DFT results

NbPdPt in Pmmm; DFT (r2SCAN); volume-normalized absorption cross section of a small nanosphere in water (400–700 nm) 10 μm²/μm³; volume-normalized absorption cross section of a small nanosphere in water (700–1350 nm) 4.4 μm²/μm³
Cr2MoF8 in C2/m; r²SCAN+U; average QTAIM charge of Cr 1.87 e; average QTAIM charge of Mo 2.22 e; average QTAIM charge of F -0.75 e
Sr4Au9Al13 in P-6m2; DFT (r2SCAN); mean atomic volume 19.9 Å³ per atom
RaSm2Mn2O7 in I4/mmm; hybrid DFT (HSE06) (remark: 4f moments left out); max. abs. magnetic moment per Mn atom (within atomic spheres) 3.50 μ_B
monoclinic PtRh2Zn in Cm, #8; DFT (r2SCAN); enthalpy of formation -0.25 eV/atom
monoclinic Bi2NiO6Zn in P2_1/c, #14; r²SCAN+U; Bi-site Vzz -17.2 ×10²¹ V/m²; bismuth electric field gradient (EFG) asymmetry parameter 0.47; magnitude of e²qQ/h at the Bi site 175 MHz; highest zero-field quadrupole resonance frequency of the Bi nuclei 28.7 MHz; Zn-site Vzz 3.26 ×10²¹ V/m²; zinc electric field gradient (EFG) asymmetry parameter 0.46
tetragonal Ag9Ga2Mg in P4/mmm, #123; DFT (r2SCAN) (remark: metallic, and in good metals electrons carry most of the heat); ratio of bulk modulus to shear modulus 4.14; longitudinal acoustic velocity 3.68 km/s; transverse elastic wave velocity vt 1.57 km/s; Debye sound velocity vD 1.78 km/s; Debye temperature TD 206 K; minimal lattice thermal conductivity (k_min) 0.57 W/(m K)
tetragonal GaMg2Sr in P4/nmm, #129; DFT (r2SCAN); magnitude of e²qQ/h at the Ga site 2.99 MHz; highest zero-field quadrupole resonance frequency of the Ga nuclei 1.50 MHz
triclinic C12H8Br2CuN4Se2 in P-1, #2; r²SCAN+rVV10; enthalpy of formation 0.07 eV/atom
orthorhombic Ni2Sn3Y2 in Cmcm, #63; DFT (r2SCAN); interband ε2 averaged over 800–2500 nm 27
Sr3Ce2HfN6 in C2/m; r²SCAN + SOC; SOC-induced valence-band spin splitting 0.00 meV; α (VB spin splitting) 0.00 eV Å; CB spin splitting 0.00 meV; conduction-band spin-splitting coefficient α 0.00 eV Å
triclinic Gd(NO3)3·6H2O in P-1, #2; r²SCAN+rVV10; average electron effective mass 20.00 m0
monoclinic Ir4RaS8 in C2/m, #12; DFT (r2SCAN); n-type DOS effective mass 2.4 m0; conduction-band effective DOS at 300 K 9.1e+19 cm⁻³; spacing of the two lowest CBs 0.66 eV; effective hole mass 2.9 m0; hole DOS mass mdh 3.8 m0; 300 K effective density of valence-band states NV 1.9e+20 cm⁻³
tetragonal MgNi2Ti2 in P4/mbm, #127; DFT (r2SCAN); absorptive part of the interband relative permittivity at 0.5 eV 82; absorptive part of the interband relative permittivity at 0.75 eV 46; absorptive part of the interband relative permittivity at 1 eV 35; absorptive part of the interband relative permittivity at 1.25 eV 29; absorptive part of the interband relative permittivity at 1.5 eV 25; absorptive part of the interband relative permittivity at 2 eV 25
Hg4SiSe6 in Cc; r²SCAN+rVV10 shifted to the HSE06 gap; calculated absorption edge offset above Eg 0.05 eV; photon energy at which the direct absorption coefficient reaches 10 μm⁻¹ 2.30 eV; linear absorption coefficient (direct transitions, 589 nm) 8.5 per μm; ideal PCE at 0.5 μm absorber thickness (direct transitions only) 23.0 %
triclinic C14H10N4O4 in P-1, #2; r²SCAN+rVV10; average QTAIM charge of C 0.55 e; average QTAIM charge of H 0.24 e; average QTAIM charge of O -1.23 e; average QTAIM charge of N -1.30 e
rhombohedral Fe2MgO6Pd in R3, #146; r²SCAN + SOC; orbital moment of Pd for c-axis magnetisation -0.003 μ_B; orbital moment μL of Pd for spins parallel to the a axis 0.004 μ_B
tetragonal NiPdSi2Y in I-4m2, #119; DFT (r2SCAN); shortest Si–Si distance 2.37 angstrom; minimum Ni–Si interatomic distance 2.38 angstrom; minimum Pd–Si interatomic distance 2.38 angstrom; minimum Y–Si interatomic distance 3.09 angstrom
monoclinic La2MgPt2Zn3 in Cm, #8; DFT (r2SCAN); N(EF) 0.42 per eV per atom
tetragonal AgCuTi in P4/nmm, #129; DFT (r2SCAN); real part of the dielectric function at 633 nm -13; imaginary part of the dielectric function at 633 nm 28
orthorhombic IrLa2Si in Amm2, #38; DFT (r2SCAN); enthalpy of formation -0.83 eV/atom
orthorhombic AgHfInS4 in Imma, #74; DFT (r2SCAN); hydrostatic bulk modulus 73.3 GPa
orthorhombic IrTa2Ti in Ama2, #40; DFT (r2SCAN); volume-normalized absorption cross section of a small nanosphere in water (400–700 nm) 10 μm²/μm³; volume-normalized absorption cross section of a small nanosphere in water (700–1350 nm) 3.3 μm²/μm³
Ba3DyRu2O9 in P63/mmc; DFT (r2SCAN); average QTAIM charge of Ba 1.61 e; average QTAIM charge of Dy 2.15 e; average QTAIM charge of Ru 1.94 e; average QTAIM charge of O -1.21 e